DFT results

[DFT-LDA] CdI2-type ZrTe2, uniaxially strained by +4.5% along [1-100], zero transverse strain: density of states N(E) averaged over approximately E_F ± 0.2 eV = 0.299 states/eV per atom, average v_F = 3.704 10⁵ m/s, strain energy E_s = 14.36 meV atom⁻¹, uniaxial stress σ (positive in tension) = 3.484 GPa
[HSE06 hybrid DFT] 9R-BaRuO3 (R-3m), -3.6% uniaxial strain along [11-20] (remark: doubtful: the average over energy may be far from the value at the Fermi level itself, and can even change the other way): density of states N(E) averaged over approximately E_F ± 0.4 eV = 0.357 states/eV per atom
[HSE06 hybrid DFT] Hf2MoPd (P4/mmm, #123) (remark: without LO-TO splitting): ω_max(Γ) = 211 1/cm
[PET-MAD-S 1.6 (machine-learned potential)] BeZnSi2As4 (I-4): atomic volume = 20.2 Å³ per atom
[DFT (PBEsol)] TaCu (Pmmn, #59): bulk modulus K = 193 GPa
[r2SCAN meta-GGA] TaNb5N3 (Cm, #8): density of states N(E) averaged over approximately E_F ± 0.2 eV = 0.367 states/eV per atom
[PET-MAD-S 1.6+D3(BJ) (machine-learned potential)] Cs2SrPb2Se2S2 (C2/m, #12): modulus of rigidity (Hill average) = 11.80 GPa, VRH Young's modulus = 29.73 GPa, isotropic Poisson ratio (VRH) = 0.260, longitudinal wave speed c_L in a polycrystal = 2.611 km/s, S-wave velocity of the polycrystalline material = 1.488 km/s, θ_D from the mean sound velocity = 151.6 K
[AM05] Ca8SnGeP2 (I4/mmm, #139), under 3 GPa: atomic volume = 27.3 Å³ per atom